- regular C-C bond with added F near the interface of SiO2 on the polar faces of 4H-SiC (model 4), at a depth of 1.1 Å in 4H-SiC, measured from interface 1 between its Si face (0001) and SiO2: HSE (remark: one site in one model; the passivant doesn't stay bonded at the defect; not checked against measurements) F binding energy at fixed charge state q = -1 (free-atom reference, positive = bound) 5.36 eV, binding energy with respect to free atomic fluorine for a mid-gap Fermi level in 4H-SiC (positive means favourable) 2.58 eV, F binding energy relative to the gas-phase atom (positive when bound, electron chemical potential at the 4H-SiC CBM) 4.15 eV
- densified vitreous SiO2, one NH3 molecule, most favorable site in one cell, center to nearest glass atom 2.37 Å before insertion, shortest contact after insertion 2.05 Å for N–Si, no thermal motion: r2SCAN+rVV10 (remark: the glass is a bond-switching model) 7th highest harmonic frequency of the guest (host atoms fixed) 760 cm^-1, 8th highest harmonic frequency of the guest (host atoms fixed) 710 cm^-1, 9th highest harmonic frequency of the guest (host atoms fixed) 370 cm^-1, 10th highest harmonic frequency of the guest (host atoms fixed) 240 cm^-1, 11th highest harmonic frequency of the guest (host atoms fixed) 200 cm^-1, 12th highest harmonic frequency of the guest (host atoms fixed) 130 cm^-1
- ScAl3 in Pm-3m, isolated 0.71 nm thick (111) slab, slab of 3 atomic layers, ordered O adlayer (3.5 atoms/nm²) on the top surface: PBEsol on rescaled r2SCAN geometries DOS(EF) normalised by the number of atoms in the conductor 0.567 states/(eV atom)
- H-Si(110) surface with each top Si atom singly terminated, etch step (*Si)(*SiH)2SiH + HF(g) + H2O(g) → (*Si)(*SiH)SiHF + *SiH2 + H2O(g) (HF breaking the Si-Si chain bond, with H2O as the proton's relay), supercell cross-section 1.25 nm²: transition-state theory on HSE06-D3(BJ)//r2SCAN+rVV10 (remark: r2SCAN+rVV10 missed its lab check on barriers; a lower path may exist) log10 of the rate constant in s⁻¹ for passage from the adsorbed state through the TS at 25 °C -25.3, log10 of the rate constant in s⁻¹ for passage from the adsorbed state through the TS at 250 °C -10.0, log10 of the rate constant in s⁻¹ for passage from the adsorbed state through the TS at 600 °C -2.0
- Au2Y in I4/mmm: r2SCAN + Boltzmann transport with electron-phonon scattering (remark: this method missed its lab check) electrical resistivity due to phonon scattering at 295 K, current along a 12.1 uOhm cm, phonon-limited electrical resistivity along c at 295 K 8.88 uOhm cm, phonon-limited electrical resistivity at 295 K from the direction-averaged conductivity 10.8 uOhm cm, EMFP at 295 K (ρλ product / phonon-limited resistivity) 14.7 nm
- GaN, H(i)–Fe(Ga) center, charge q = 0, electron spin 2, symmetry ≈ Cs: r2SCAN on HSE06 geometries spin population summed over all Fe atoms 3.47 electrons, spin population summed over all Ga atoms 0.08 electrons, spin population summed over all H atoms 0.01 electrons, spin population summed over all N atoms 0.44 electrons
- CH3F adsorbed on Al-terminated Al3Ta(110): rev-vdW-DF2 d(F_ads–Al_surf), shortest 2.27 Å, d_max(C-H) within the adsorbate 1.10 Å, C–F bond distance in the adsorbate 1.44 Å
- gaseous SeBr(NH2), name: amidobromoselenium: binary-encounter-Bethe (BEB) theory on Hartree-Fock orbitals with an ωB97M-V threshold (remark: not checked against measurements) electron collisional ionisation rate coefficient in a Maxwellian plasma with kT_e = 2 eV 4.6e-16 m³/s, electron collisional ionisation rate coefficient in a Maxwellian plasma with kT_e = 3 eV 3.2e-15 m³/s, electron collisional ionisation rate coefficient in a Maxwellian plasma with kT_e = 5 eV 1.8e-14 m³/s, electron collisional ionisation rate coefficient in a Maxwellian plasma with kT_e = 10 eV 8.5e-14 m³/s
- SiC in P63mc, single Shockley stacking fault (1SSF) (3,1) on the (0001) plane, 4H stacking, Zhdanov sequence taken in the direction of the Si face, biaxially stretched by 2% in the plane, periodic fault separation of 50 Å: HSE06 on r2SCAN geometries (remark: not checked against measurements; a shift away from the gap comes only from the repetition) calculated bandgap narrowing 0.253 eV, valence-band offset relative to the perfect crystal (positive when the edge is higher) -0.007 eV, conduction band minimum relative to that of the pristine bulk -0.260 eV
- gaseous CFCl2, name: dichlorofluoromethyl radical: ωB97X-D3(BJ) C-F internuclear distance 1.328 Å, C–Cl distance (center to ligand) 1.709 Å, θ(Cl–C–Cl) 118 degrees, ∠Cl–C–F 114 degrees
- gas-phase dissociative ionization e⁻ + Zr(vinyl)4 → Zr(vinyl)3⁺ (rearranged) + C2H3 + 2 e⁻: r2SCAN-D4//ωB97X-D3(BJ) (remark: not checked against measurements) thermodynamic threshold energy at 0 K 8.56 eV
- a free-standing (100) film of 6 cation layers cut from polar orthorhombic (Pca21) Hf0.5Zr0.5O2, polar axis c, Hf and Zr in alternate planes, 1×2 cell, bare, doped with 2 Gd for Hf and 1 O vacancy per 51 Å² cell, dopants in the outermost cation layer at the face with the lower vacuum level before doping: PBEsol on r2SCAN+rVV10 geometries (remark: the same calculation in r2SCAN+rVV10 missed its lab check; the doped film is only metastable; the doped film is only metastable with the dopants in the middle) seg. energy w.r.t. mid-slab (favorable if negative) -0.526 eV per Gd
- dissociation of gaseous WF3Cl2⁺ into WF2Cl2 and F⁺: ωB97M-V//ωB97X-D3(BJ) (remark: not checked against measurements) energy of dissociation at 0 K 13.27 eV
- Ru(0001) (clean surface), ordered monolayer of the carboxylic acid C9H18O2 (R-COOH → RCOO* + ½ H2, R = octyl), 1-molecule cell, 3.97 molecules/nm²: optB88-vdW on rev-vdW-DF2 geometries (remark: not checked against measurements; noisy by about 0.05 eV) substrate workfunction (WF) before SAM deposition 5.32 eV
- bare (110) face of molybdenum, reaction Mo(NtBu)2(NMe2)2 → Mo(NtBu)(NMe2)2* + NtBu* (Mo(NtBu)2(NMe2)2 = bis(tert-butylimido)bis(dimethylamido)molybdenum) at a full inhibitor layer of butanethiol (bound by BuSH → C4H9S* + ½ H2; 5.9 per nm²), supercell area 1.54 nm², p_gas = 10 Pa: transition-state theory on rev-vdW-DF2//r2SCAN+rVV10 (remark: not checked against measurements; a surface atom is drawn up, over an unknown barrier; from a constrained structure, not a true saddle; the final products' energy is unknown; the top may be a constrained point on the way into the layer; with estimated vibrations) log10 of the net turnover frequency in s⁻¹ at 150 °C, neglecting competing reactions -104.4, log10 of the net turnover frequency in s⁻¹ at 250 °C, neglecting competing reactions -85.7, log10 of the net turnover frequency in s⁻¹ at 350 °C, neglecting competing reactions -72.9
- CH3CH2C* ⟶ CH3CHC* + H* at the Si-terminated (011) facet of PtSi (lattice constants b < a < c): RPBE//rev-vdW-DF2 (remark: not checked against measurements; the surface itself rearranges) reaction energy for separately adsorbed reactants and products -0.49 eV